Simulation summary

Within r²SCAN, an O atom (bonded to 1 Ga and 2 Zn; to 1 Ga and 3 Zn without the defect; 3.68 Å from the defect) at interstitial H (charge +1; as a hydroxyl; nearest metals Zn at 2.6 Å, Zn at 2.6 Å, Zn at 2.7 Å, Zn at 3.1 Å and Ga at 3.4 Å) in non-crystalline Ga-Zn oxide of metal composition Ga:Zn = 1:5 (remark: not checked against measurements; a learned potential made the glass; includes a lasting rearrangement of the glass; without the cell's charged background, about 0.2 eV higher per unit of positive charge; with the core hole its sign may differ) is found to have an O 1s binding energy shift without final-state effects, relative to the O average in the defect-free film of 0.35 eV and an initial-state O 1s core-level binding energy shift relative to the same atom in the defect-free structure of 0.17 eV.

Ag on Ga's site in beta-Ga2O3 (C2/m) (charge -1, spin 1/2, on the Ga site with 6 O at a mean 2.00 Å, about C1 symmetry, nucleus: Ag with 6 O at 2.08 to 2.41 Å, part of the defect and with the most spin) was studied in HSE06 (remark: transition-metal guests' couplings missed their lab check; the orbital term is left out, and may be large), where its isotropic hyperfine coupling constant of ¹⁰⁷Ag equals 109 MHz and its anisotropic ¹⁰⁷Ag hyperfine constant b (A_∥ = a + 2b) equals 36.4 MHz.

Within r²SCAN+rVV10, a Co atom (bonded to 7 C, and to Ge of the surface) of intact adsorbed CoCp(CO)2 on clean Ge(100)-p(2×2) with buckled dimers (adsorbed at a surface density of 0.78 × 10¹⁴ per cm²) is found to have a minimum bond distance r_min(Co–C) of 1.74 Å, a max. Co-C bond distance of 2.10 Å, a Co(adsorbate)-Ge(surface) bond distance of 2.60 Å and a height above the topmost non-hydrogen atom of the adsorbate-free surface of 2.0 Å.

HCO on Rh(111) at an initial Cp coverage of 1.3 nm⁻² (1.57 nm² surface supercell) was studied in rev-vdW-DF2, where its net atoms-in-molecules (AIM) charge of the adsorbate equals -0.45 e, its adsorbate-induced work function change equals 0.02 eV and its top harmonic vibrational frequency of the adsorbed species equals 2853 cm-1.

Within LAK on r²SCAN+rVV10 geometries, N-doped 2H-MoTe2 (P63/mmc) with 1% of Te sites substituted (2.6×10²⁰ cm⁻³) (layered bulk, neutral dopants in a periodic supercell, undoped r2SCAN+rVV10 lattice parameters, without SOC) (remark: not checked against measurements) is found to have a doping-induced energy shift of the lowest sublevel of the split minority-spin conduction band minimum of 0.025 eV, a minority-spin spectral weight of the lowest CBM sublevel of 82 %, an energy of the second-lowest minority-spin CBM-derived level relative to the undoped CBM of 0.142 eV and a spectral weight of the second-lowest-energy component of the split conduction band minimum in the minority-spin channel of 11 %.

Within r²SCAN+rVV10, the reaction Sr-O + HCl → Sr-Cl + H-O of one molecule with one Sr-O bond in SrTiO3 glass (one site picked for a low TS, d(Sr–O) = 2.66 Å, CN(attacked Sr) = 7 O, CN(leaving O) = 1 Ti + 3 Sr, angles to the bond at O = 81°, 107°, 136°) (remark: a learned potential made the glass; the molecule falls apart with no barrier) is found to have a calculated HOMO–LUMO gap of the product cell at Γ of 3.30 eV.

Within r²SCAN, a Ga atom (bonded to 4 O; 3.09 Å from the defect) at an O vacancy holding one H (charge +1; as H on metal; the missing O was bonded to 1 In, 1 Ga and 1 Zn; nearest metals Zn at 2.0 Å, Ga at 2.0 Å, In at 2.9 Å, Ga at 3.1 Å and Ga at 3.2 Å) in amorphous In-Ga-Zn oxide (In:Ga:Zn = 1:2:1) (remark: such values missed their lab check; a learned potential made the glass) is found to have a ⁷¹Ga quadrupole coupling constant (C_Q) of 19.6 MHz and a η_Q of 0.78.

Within HSE06 ΔSCF on r²SCAN+rVV10 geometries, a surface Hf atom (bonded to 7 O, and to Cl of the adsorbate; 3.3 Å below the adsorbate-free surface's top heavy atom) beside intact adsorbed SiMeCl3 on amorphous HfO2 surface at a coverage of 6.7 OH per nm² (adsorbed at a surface density of 0.84 × 10¹⁴ per cm²) (remark: its lab check passed, but had no case like this; one small patch, and a learned potential made the glass; at best metastable, as a reacted form is lower; a bond of the surface opens; less sure for a transition metal in a compound) is found to have a Hf 4f7/2 relative binding energy (substrate line set to zero) of 0.46 eV.

interstitial O near the interface of SiO2 on Si0.75Ge0.25(001) strained to Si (1.7 Å into the Si0.75Ge0.25 from interface 1, bonded to 3 Si at charge +2, bonded to 2 Si at charge 0, Fermi level at the VBM of Si0.75Ge0.25, against O2 molecules) was studied in HSE06 (remark: one site in one model; not checked against measurements), where its defect formation energy in charge state +2 equals -3.11 eV and its defect formation energy in charge state 0 equals -4.29 eV.

Within PBEsol, antipolar orthorhombic Hf0.5Zr0.5O2 (Pbca) with 6.25 cat.% Al, 6.25 cat.% Gd and charge-compensating oxygen vacancies (3.12% of O sites) (σ = 0, single SQS configuration, Hf14Zr14Al2Gd2O62) (remark: not checked against measurements) is found to have a shortest lattice parameter of the pseudocubic cell of 5.039 Å, an intermediate edge length of the pseudocubic cell of 5.065 Å and a pseudocubic long-axis length of 5.197 Å.

W(C2H4)Cl5 adsorbed on the W(110) surface was studied in RPBE//rev-vdW-DF2 (remark: the same calculation in rev-vdW-DF2 missed its lab check; some starts fell apart, so it may be short-lived), where its formation energy referenced to solid W and gas-phase CH4, HCl and H2 equals 0.07 eV.

Within r²SCAN + T-matrix and Boltzmann transport, an As interstitial in IGZO (ZnInGaO4) (No. 160) (modeled as ordered, net charge +3 per defect, ignoring phonon scattering by free carriers, mean over all directions) (remark: this method missed its lab check on dopants that give free carriers; the defect's scattering is probably a little low; the real, disordered material conducts heat much less well; rough, as an atom is too loosely held to be harmonic) is found to have a 300 K lattice thermal conductivity at a defect density of 1E17 cm-3 of 23.9 W/mK, a κ_lat(300 K) at a defect concentration of 1×10¹⁸ cm⁻³ of 23.4 W/mK, a phononic thermal conductivity at 300 K with 1 × 10¹⁹ defects per cubic centimetre of 20.3 W/mK and a phonon thermal conductivity at 300 K and a defect density of 1 × 10²⁰ cm⁻³ of 12.0 W/mK.

the reaction of adsorbed H2O with adsorbed I to give adsorbed HI and adsorbed OH on Mo(321) pre-covered with 6.3 I atoms per nm² (1.11 nm² surface supercell) was studied in rev-vdW-DF2 (remark: this method missed its lab check on clean surfaces' barriers), where its reaction barrier referenced to the separately adsorbed reactants equals 1.45 eV and its ΔΔE_TS (covered − clean, each vs. gas phase) equals 1.73 eV.

An H atom (of a hydroxyl; nearest O at 0.972 and 2.11 Å; its O has In at 2.25 Å (which has 6 O), In at 2.25 Å (6 O), In at 2.63 Å (6 O)) at interstitial H (charge +1; as a hydroxyl; nearest metals Ga at 2.5 Å, In at 2.5 Å, In at 2.6 Å, In at 2.6 Å and In at 3.1 Å) in amorphous In-Ga oxide (In:Ga = 3:1) was studied in r²SCAN (remark: such values missed their lab check, which had only other elements; a learned potential made the glass), where its ²H C_Q equals 0.274 MHz and its η_Q equals 0.05.

A vacancy of Y next to interstitial H in cubic Y2O3 (Ia-3) (charge -1, spin 1/2, on the Y site with 6 O at a mean 2.28 Å, about C1 symmetry, nucleus: O with 3 Y at 2.19 to 2.21 Å and 1 H at 2.34 Å, 3.16 Å from the atom with the most spin) was studied in DD-PBE0 on HSE06 geometries (remark: this charge is never the stable one), where its ¹⁷O isotropic hyperfine coupling constant equals -4.44 MHz, its uniaxial hyperfine constant b of the oxygen-17 nucleus (A∥ = a + 2b) equals -4.05 MHz, its quadrupolar coupling constant χ of oxygen-17 equals -0.81 MHz and its Voronoi spin population of the atom equals 0.022 electrons.

An H atom (of a hydroxyl; nearest O at 1.003 and 1.63 Å; its O has Ga at 1.95 Å (which has 4 O), Zn at 2.00 Å (5 O), Zn at 2.22 Å (4 O)) at interstitial H (charge +1; as a hydroxyl; nearest metals Ga at 2.3 Å, Zn at 2.4 Å, Zn at 2.5 Å, Zn at 2.7 Å and Ga at 2.9 Å) in a-InGaZnO (In:Ga:Zn = 1:3:2) was studied in HSE06 on r²SCAN geometries (remark: such values missed their lab check, which had only other elements; a learned potential made the glass; includes a lasting rearrangement of the glass), where its ²H C_Q equals 0.189 MHz and its η_Q equals 0.05.